B3LYP-D4/C-PCM gives the first intermediate in the aqueous cleavage of the Si-O bond of Si(OH)2-O in the ring Si(OH)2O(SiH2O)4 (a cluster model of SiO2) by acid hydrolysis with H3O⁺ (3 further explicit waters, etchant at 1 mol/L, associative path; at this point: adduct) a Si-O distance (bond to the leaving group) of 1.654 Å.
DD-r2SCAN predicts that a silicon-for-nitrogen substitution in wurtzite gallium(III) nitride (space group P63mc, No. 186) (net magnetization 1 μB (q = +4), 0 μB (q = +3), metastable geometry for q = +4) (remark: it has rearranged away from the named sites; one charge is never the lowest (negative U); the same atoms are lower as another defect; an unsure charge correction; such values missed their lab check) has a relaxation energy (charge +4, from the geometry of charge +3) of 0.66 eV, a Huang Rhys factor (charge +4, from the geometry of charge +3) of 22, an effective phonon energy (charge +4, along the +4/+3 configuration coordinate) of 26 meV, a relaxation energy (charge +3, from the geometry of charge +4) of 0.69 eV, a Huang Rhys factor (charge +3, from the geometry of charge +4) of 22 and an effective phonon energy (charge +3, along the +4/+3 configuration coordinate) of 27 meV.
HSE06-D3(BJ)//r2SCAN+rVV10 predicts that the reaction C (adatom) + Si (top layer) → C (top layer) + Si (adatom) (incorporation of an adatom) on clean strained-Si (001) surface (2×1, −3.0% in-plane strain) (2.22 nm² supercell) (remark: not checked against measurements) has an incorporation energy (negative if favourable) of -0.75 eV.
LAK + defect scattering theory gives off-center substitutional O at the Si site in orthorhombic platinum silicide (PtSi) (space group Pnma, No. 62) (remark: not checked against measurements; the crystal distorts easily, so it may depend on the cell; may depend on the cell's size) a residual resistivity in the dilute limit (averaged over directions) of 51.5 μΩ cm per at.%.
RPBE on rescaled r2SCAN geometries predicts that H trapped at a vacancy of N in TaN (space group P-62m) (H next to 5 Ta and 2 N) (remark: not checked against measurements) has a binding energy of interstitial H to the vacancy (positive if they attract, without zero-point energy) of 0.73 eV and a binding energy of interstitial H to the vacancy (positive if they attract, with zero-point energy from r2SCAN) of 0.79 eV.
rev-vdW-DF2 gives AlH3Br* dissociation to AlH2Br* + H* at the (110) surface of tungsten (remark: this method puts whole depositions too far uphill) a reaction energy (each species adsorbed separately) of -0.23 eV.
DD-RSH-CAM gives a hafnium-for-bismuth substitution in monoclinic BiSbTe3 (space group P2/m, No. 10) (chemically ordered alloy) a distance from the Hf atom to its nearest neighbour, Te (charge +1) of 2.91 Å and a displacement of the Hf atom from the lattice site (charge +1) of 0.24 Å.
DFT (r2SCAN) gives an In atom (bonded to 5 O and 1 H; to 6 O without the defect; 2.05 Å from the defect) at an O vacancy holding two H (charge 0; as two H on metals; the missing O was bonded to 2 In and 2 Zn; nearest metals In at 2.2 Å, In at 2.2 Å, Zn at 2.6 Å, Zn at 3.1 Å and In at 3.7 Å) in a-In–Ga–Zn–O with cation ratio In:Ga:Zn = 2:1:2 (remark: not checked against measurements; a learned potential made the glass; with the core hole its sign may differ) an initial-state In 1s binding-energy shift (relative to its element's mean in the defect-free film) of -0.08 eV and an initial-state In 1s binding-energy shift (relative to the same atom without the defect) of 0.09 eV.
DFT (r2SCAN) predicts that an Al atom inserted into amorphous AlN (q = +1, ensemble mean over amorphous models, lowest-energy site in each) (remark: this method missed its lab check; a learned potential made the glass; an electronic state is unsure) has a distance from Al to its nearest atom of 1.82 Å.
scalar-relativistic r2SCAN predicts that an isolated neutral Ar–Pt atom pair (in the lowest electronic state located) has a highest occupied orbital energy (2.2 Å apart) of -4.66 eV, a highest occupied orbital energy (2.4 Å apart) of -5.16 eV, a highest occupied orbital energy (2.6 Å apart) of -5.13 eV and a highest occupied orbital energy (2.8 Å apart) of -5.16 eV.
RPBE//rev-vdW-DF2 gives the reaction SiH3SiH2SiH2* → SiH2SiH2* + SiH3* on Co/Si-terminated CoSi(100) (remark: an adsorbate has partly split) an activation barrier from the adsorbed reactant of 0.45 eV.
PBE0-D3(BJ) predicts that the gas-phase reaction GeH3(OEt) → GeH3(OH) + C2H4 (remark: not checked against measurements) has a reaction enthalpy at 298 K of 70.7 kJ/mol and a reaction entropy at 298 K and 1 bar of 156 J/(mol K).
DFT (PBEsol) predicts that the band of the rock of CH3 bonded to O (4 modes per cell) at the reacting site after the step O-H* + Si(nPr)(OMe)3 → O-Si(nPr)(OMe)2* + MeOH on amorphous SiO2 with 4.1 OH per nm² (1.5 nm² cell) (remark: not checked against measurements; one small patch, and a learned potential made the glass; the product may have lower forms) has an infrared intensity (per cell, field normal to the surface) of 71 km/mol.
r2SCAN ΔSCF on r2SCAN+rVV10 geometries predicts that an N atom (in C10H24MoN3; bonded to C and Mo) of the adsorbed product of the step O-H* + Mo(NtBu)2(NMe2)2 → O-Mo(NtBu)2(NMe2)* + HNMe2 on hydroxylated monoclinic HfO2 (-111) facet with 2.3 terminal OH and 2.3 μ-OH groups per nm² (at a coverage of 0.76/nm²) (remark: its lab check passed, but had no case like this; the product may have lower forms) has a core-level N 1s binding energy (from the vacuum level of the adsorbate-free surface, calibrated to one measured line) of 402.62 eV.
DFT (r2SCAN) gives an In atom (bonded to 5 O; to 6 O without the defect; 2.37 Å from the defect) at an O vacancy (charge 0; the missing O was bonded to 2 In and 2 Zn; nearest metals In at 2.0 Å, Zn at 2.0 Å, Zn at 2.1 Å, In at 2.4 Å and Zn at 3.4 Å) in amorphous In-Zn-O with In:Zn = 1:2 (remark: not checked against measurements; a learned potential made the glass; it may ionize in a larger cell; with the core hole its sign may differ) an initial-state In 1s binding-energy shift (relative to its element's mean in the defect-free film) of 0.19 eV and an initial-state In 1s binding-energy shift (relative to the same atom without the defect) of 0.38 eV.
DFT (PBEsol) predicts that rutile-type TiO2 with 2 substitutional Sc on the Ti sublattice and 1 vacancy on the O sublattice per 8-formula-unit cell (Imm2 configuration, lowest in energy of those found, (110) film with biaxial strain η = -2%, axes in the ideal rutile setting, b ≥ a, single domain at T = 0 K and constant strain) (remark: the same calculation in r2SCAN+rVV10 missed its lab check; for one orientation of the dopants; undoped rutile TiO2 comes out much too soft) has a lowest principal static permittivity of 17.8, a middle principal static permittivity of 33.2 and a highest principal static permittivity of 35.0.
DD-PBE0 predicts that amorphous InGaZnO4 containing an O_i defect (at a site where it rests at charge 0 as a peroxide ion, with O bonded to Ga at 1.99 Å, Zn at 2.06 Å, In at 2.30 Å, and O bonded to Zn at 1.99 Å, Zn at 2.20 Å) (remark: a learned potential made the glass; not checked against measurements, and a related check on crystals missed; one site in one model) has a transition level below conduction band (0/-2) of 1.72 eV and a transition level above valence band (0/-2) of 1.61 eV.
r2SCAN+rVV10 on rescaled rev-vdW-DF2 geometries predicts that outward diffusion of H at the Al(111) surface (2.0 H atoms/nm², from its most stable site up to 2.15 Å deep to that on the surface) has an overall barrier (without zero-point energy) of 0.11 eV.
rev-vdW-DF2 with HSE06 band edges predicts that a tungsten interstitial in corundum-type gallium(III) oxide (using elemental reference phases for the atomic chemical potentials) (remark: a lower state may be missing; an unsure finite-size correction; not checked against measurements) has a formation energy with Fermi level in mid gap of 2.06 eV and a most stable charge with Fermi level in mid gap of 4 e.
PBEsol+SOC + Landauer transport predicts that the Σ9 (221)[1-10] symmetric tilt grain boundary in fcc Au (remark: the same calculation in r2SCAN missed its lab check) has a specific resistance of 0.384 fΩ m², a mean electron reflection probability of 25.0 % and a Landauer conductance per area of 0.6511 ×10¹⁵ S/m².
HSE06 ΔSCF on r2SCAN geometries predicts that a hydrogen interstitial neighboring substitutional arsenic in diamond (carbon) (charge 0, atom: As with 1 H at 1.44 Å and 4 C at 1.79 to 1.84 Å, part of the defect) (remark: such values missed their lab check) has a core-level As 3d binding-energy shift (relative to As on C's site at charge +1) of -2.73 eV.
ωB97M-V/SMD//B3LYP-D4 gives the first transition state in the aqueous cleavage of the Si-Si bond of Si(OH)2-Si on an edge of a ten-atom cage cut from silicon and capped with H, as on a (100) face (a cluster model of silicon) by HF (3 further explicit waters, etchant at 1 mol/L, associative path; at this point: Si-F forms and 2 H transfers) a Si-Si Wiberg bond order (bond to the leaving group) of 0.86, an intrinsic atomic orbital charge on the central Si of 1.23 e, an intrinsic atomic orbital charge on the leaving Si of -0.06 e and a Si-F Wiberg bond order (forming bond) of 0.29.
PBEsol on r2SCAN geometries predicts that the model's 26 W atoms bonded to 13 W in the electrode in a stack of W(001)/orthorhombic Hf0.5Zr0.5O2/W(001) stack with 6.0 extra O atoms per nm² (remark: atoms' shifts narrowly missed their lab check; one small model of the interface; the stack has a lower, rebuilt form) has a mean initial-state W 4f binding-energy shift (relative to the mean line inside the electrode) of -0.15 eV, a lowest initial-state W 4f binding-energy shift (relative to the mean line inside the electrode) of -0.23 eV and a highest initial-state W 4f binding-energy shift (relative to the mean line inside the electrode) of -0.06 eV.
rev-vdW-DF2 gives the surface dissociation step AlH3Cl* + * → AlH2Cl* + H* on Al/Ir-terminated IrAl(110) (remark: the barrier may be too low, as DFT didn't follow the whole path) a Al-H distance in the transition state (breaking bond) of 2.85 Å, a magnitude of the transition state's imaginary frequency (rigid slab) of 329 cm-1, a net Bader charge on the adsorbate in the transition state of 0.14 e and a zero-point correction to the forward barrier of -0.05 eV.